At the AM05 level, a (010)-oriented film of SnGeO4 (thickness: approx. 7 Å, indexing: ordered cell, substitution: S for outermost O) shows an E_vac − EF of 5.5 eV. According to HSE, galena (PbS) (space group Fm-3m) has a theoretical band gap Eg of 1.0 eV. Measurements on it find a band gap of 0.41 eV (bulk). According to GGA-PBE, the (110) face of gupeiite (Fe3Si) (film 7.9 angstroms in thickness) has an E_surf of 2.2 J/m^2. According to GGA-PBE, a L11 PtCo(11-20) slab (space group R-3m) (film 4.1 angstroms in thickness) has an E_surf of 2.0 J/m^2. At the SCAN level, InGaS2 (space group R3m) shows an average electron effective mass of 0.19 mₑ. At the r²SCAN level, a neutral Cd vacancy (V_Cd) (site 1 of 5) in Cd5HgS5Se (space group P3m1) (supercell of 36 atoms) (remark: doubtful: the moment doesn't fit the electron count, so bands are partly filled on this k-mesh) shows a net μ_spin per cell of 0.875 Bohr magnetons and a maximum spin magnetic moment on a single atom of 0.104 Bohr magnetons. According to r²SCAN, a BiCu(11-20) slab (space group P63/mmc) (film 8.8 angstroms in thickness) has an E_vac − EF of 4.2 eV. According to PET-OMat-S (machine-learned potential), an Ag-for-Ni substitution (Ag_Ni) (next to 9 Ni and 3 Pd) in PdNi5 (space group C2/m) (site fraction 1/30) has a substitution energy of 0.7 eV.